Computed values

ordered Ga₀.₄Al₀.₆P₀.₆Sb₀.₄ [Imm2], neutral vacancy on the Sb sublattice (VSb), 30-atom host supercell
functional: hybrid DFT (HSE06)
computed highest occupied to lowest unoccupied eigenvalue gap: 0.000 eV

Nb2Ti3C5 [C2/m]
functional: r²SCAN+SOC
average DOS within approximately ±0.2 eV of the Fermi level: 0.271 states/eV per atom

MoAl4 [Cm], Ga substituting for Al (site 6 of 7), 1 in 24
functional: DFT (LDA)
average DOS within approximately ±0.4 eV of the Fermi level: 0.365 states/eV per atom

Sn₃SiSeO₇ [C2]
functional: hybrid DFT (HSE06)
remark: doubtful: it includes the strain energy of another functional's geometry
energy of mixing ΔE_mix (reference states: Sn₃SiO₈ and Sn₃SiSe₈, both in space group C222): 181.9 meV per atom